Calculations on Pb<sub>3</sub>SSe<sub>2</sub> (C2/c, monoclinic) with r2SCAN+rVV10 yield a calculated min. direct gap of 0.571 eV.
Calculations on a Zr<sub>2</sub>AuAl<sub>2</sub>(100) slab (P4/mbm, tetragonal) (19.7 Å thick layer) with DFT-HSE06 yield a calculated band gap E<sub>g</sub> of 0.00 eV.